[r2SCAN+U+rVV10] SrPbMn₂Cl₈ [I-4m2]: Mn–Cl nearest-neighbor distance = 2.35 angstrom, Pb–Cl nearest-neighbor distance = 2.92 angstrom, Sr–Cl nearest-neighbor distance = 2.92 angstrom
[r2SCAN+U] Li₄MnCr₃(PO₄)₄ [Pm]: P–O nearest-neighbor distance = 1.53 angstrom, Cr–O nearest-neighbor distance = 2.02 angstrom, Li–O nearest-neighbor distance = 2.10 angstrom, Mn–O nearest-neighbor distance = 2.11 angstrom